DFT results

Formula; Space group; Case; Theory; Remark; Result
Al (aluminum); #225; As randomly substituted for Al, N_defects/N_sites = 2.9/100; PBEsol; -; "closest As···As contact 3.11 angstrom; shortest As–Al distance 2.65 angstrom; closest Al···Al contact 2.77 angstrom"
a 6-atom Pd cluster on α-cristobalite SiO2(101) with 2.4 OSiMe3 and 2.4 OH per nm²; -; lowest form found, unreacted with the surface; r2SCAN+rVV10; "this method missed its lab check; may include a change of the surface itself; an atom lies within the surface; rests on an intact structure that is metastable against reacting with the surface"; "average adatom–adatom binding energy per atom of the cluster, isolated-adatom reference (positive = attractive) 0.72 eV; energy cost of splitting off one atom as an isolated adatom 1.04 eV; energy to split into supported clusters of 4 and 2 atoms 1.68 eV; energy to split into supported clusters of 3 and 3 atoms 2.53 eV"